Crystal  Symmetry  Functional  Electron occupation of the 5p subshell per iodine atom  Barycentre of the filled part of the I 5p band referenced to the valence band edge Ev [eV]
C₇H₁₃IO₅  C2  r2SCAN+rVV10  5.0  -1.35